Within DFT (r2SCAN), copper metavanadate (CuV2O6) (P-1, No. 2) (uniaxially strained by +1% along [001]) (remark: doubtful) is found to have an orientationally averaged effective hole mass (harmonic average) of 3.877 m0. RbNaCuP (P21/m) was studied in DFT (r2SCAN) (remark: doubtful), where its orientationally averaged effective hole mass (harmonic average) equals 0.909 m0. Within DFT (PBEsol), PbMgS2 (P3m1) (at 2 GPa) is found to have an orientationally averaged effective hole mass (harmonic average) of 0.588 m0. LaYbSe2S (Cmc2_1, No. 36) (uniaxially strained by +2.25% along [010]) was studied in DFT (PBEsol) (remark: 4f levels left out), where its orientationally averaged effective hole mass (harmonic average) equals 0.477 m0, its E(ε) − E(0) equals 2.078 meV/atom and its uniaxial tensile stress (negative in compression) equals 1.249 GPa.